We ran DFT (r2SCAN) on the cubic Ni16Mn15Ti (1 1 0) surface in Fm-3m and found that its surface energy per unit area is 1.97 J/m². When the tetragonal Sc5Te (0 0 1) surface in P4/mmm is calculated with DFT (r2SCAN), the surface energy per unit area is 0.53 J/m². We ran DFT (r2SCAN) on the cubic Ga2Pd6Gd3 (1 1 0) surface in Im-3m and found that its surface energy per unit area is 1.28 J/m². We ran r²SCAN+rVV10 on the tetragonal InMgCuTe3 (1 1 0) surface in I-42d and found that its surface energy per unit area is 0.46 J/m². When the rhombohedral Ti7HfZn8F48 (01-12) surface in R-3 is calculated with DFT (r2SCAN) (remark: may be polar), the surface energy per unit area is 0.63 J/m². We ran r²SCAN+rVV10 on the tetragonal Be2SrAs2 (0 0 1) surface in I4/mmm and found that its surface energy per unit area is 0.79 J/m². When the rhombohedral AlRu4Ge3 (11-20) surface in R3 is calculated with DFT (r2SCAN), the surface energy per unit area is 2.12 J/m². When the (11-21) surface of ThIrGa in P-62m is calculated with DFT (r2SCAN), the surface energy per unit area is 1.38 J/m². We ran DFT (LDA) on the orthorhombic Al2InN3 (3 1 0) surface in Cmc21 and found that its surface energy per unit area is 2.13 J/m². We ran DFT (r2SCAN) on the orthorhombic ZnCaO2 (1 0 1) surface in Pnma and found that its surface energy per unit area is 1.04 J/m². When the (0 1 0) face of orthorhombic potassium tetrafluorocuprate(II) in Cmce is calculated with r²SCAN+U+rVV10, the surface energy per unit area is 0.42 J/m². We ran DFT (r2SCAN) on the triclinic Bi3Sr5O12 (0 1 0) surface in P-1 and found that its surface energy per unit area is 0.95 J/m². When the wurtzite cadmium telluride (11-20) surface in P63mc is calculated with DFT (r2SCAN), the surface energy per unit area is 0.23 J/m². We ran DFT (r2SCAN) on the cubic Zn7Y16CaS32 (1 0 0) surface in P-43m (remark: may be polar) and found that its surface energy per unit area is 0.75 J/m². When the hexagonal ZnTi4N2 (10-10) surface in P63/mmc is calculated with DFT (r2SCAN), the surface energy per unit area is 1.94 J/m². We ran r²SCAN+rVV10 on the cubic cobalt antimony sulfide (1 0 0) surface in P213 (no spin) and found that its surface energy per unit area is 1.22 J/m². When the tetragonal Ta3Ge (1 2 0) surface in P42/n is calculated with DFT (r2SCAN), the surface energy per unit area is 2.45 J/m². When the monoclinic Ti5ThMg4O16 (0 1 0) surface in Cm is calculated with DFT (r2SCAN), the surface energy per unit area is 0.94 J/m². We ran DFT (r2SCAN) on the tetragonal Ti8N5 (2 0 1) surface in P-4m2 and found that its surface energy per unit area is 2.22 J/m². When the monoclinic Cu3CoLa4 (1 0 2) surface in Pm is calculated with r²SCAN+rVV10, the surface energy per unit area is 1.04 J/m². When the cubic CoZn12Cd3Se16 (3 1 0) surface in I-43m is calculated with DFT (r2SCAN), the surface energy per unit area is 0.78 J/m². We ran r²SCAN+rVV10 on the (011) surface of Ca2CdP2 in Cmc21 (remark: may be polar) and found that its surface energy per unit area is 1.01 J/m². When the cubic YGd3O6 (1 1 1) surface in Ia-3 is calculated with DFT (r2SCAN), the surface energy per unit area is 1.00 J/m². We ran DFT (r2SCAN) on the (130) surface of Ca3Ag3Ga8 in Immm and found that its surface energy per unit area is 1.00 J/m².